Calculated properties

PBEsol predicts that NbC (space group Fm-3m, #225) (at the lattice parameters of VC) (remark: without LO-TO splitting) has a highest zone-center phonon frequency of 790 cm⁻¹.

PBEsol predicts that Ga6P4SbAs (space group Pm, #6) (under biaxial strain of -3.6% in the (001) plane, other dimensions fixed) has a mean distance to the nearest neighbour of 2.327 Å, a shortest distance from Sb to its first shell of neighbours of 2.494 Å and a longest distance from Sb to its first shell of neighbours of 2.555 Å.

SevenNet-l3i5 (machine-learned potential) gives Li2TaNbO6 (space group P4/mmm) a volume of 13 Å³ per atom.

PBE+D3(BJ) predicts that W3MoS8 (space group P-6m2, #187) (-2.25% (0001) biaxial strain) has a strain normal to the (0001) plane of 0.762 %.

PBE gives ilmenite-type MnSnO3 a largest spin moment on one atom of 4.051 μB.

PET-MAD-S 1.6 (machine-learned potential) predicts that Hf2AuCuSi4 (space group P-4m2) has an elastic constant C44 of 90.83 GPa.

PET-OMat-S (machine-learned potential) predicts that spinel Ge3N4 (+2% (111) biaxial strain) has a volume of 11 Å³ per atom.

Stillinger-Weber (force field) predicts that CdZnTe2 (space group I-42d, #122) has a volume of 31 Å³ per atom.

PBE predicts that Li4AgBr5 (space group R-3m) (on the lattice of Li4AgCl5) has a mean electron effective mass of 0.47 electron masses.

rev-vdW-DF2 gives Hf3S4Se2 (space group P-3m1, #164) a volume of 23 Å³ per atom.

PBE0@PBE gives ZnSiN2 (space group P3m1) (+2.25% shear strain between [11-20] and [1-100]) a calculated band gap of 2.7 eV.

PBEsol gives Pt5InPb (space group P4/mmm, #123) a density of states within about 0.2 eV of the Fermi level of 0.464 states/eV per atom.

mBJ predicts that HfSi2O6 (space group C222, #21) has a calculated band gap of 7.7 eV.

PET-MAD-S 1.6 (machine-learned potential) gives CSi5 (space group P3m1, #156) a shear modulus (Hill average) of 63.06 GPa, a Young's modulus (Hill average) of 157.7 GPa, an elastic constant C11 of 173.0 GPa, an elastic constant C12 of 53.72 GPa, an elastic constant C13 of 63.37 GPa and an elastic constant C33 of 262.0 GPa.

PET-MAD-S 1.6 (machine-learned potential) predicts that NaAgCl2 (space group P-3m1) (-2.25% biaxial strain in the (0001) plane, other dimensions held) has an energy relative to the unstrained cell of 5.458 meV/atom and a mean in-plane stress, positive in tension of -1.869 GPa.

MACE-MPA-0+D3(BJ) (machine-learned potential) predicts that In2PSb (space group P-4m2, #115) has a formation energy of -0.1 eV per atom.